DFT results

crystal  symmetry  method  net magnetic moment μ [μB/atom]
trigonal LiPbPuBr6  P-31c  r2SCAN+rVV10  0.6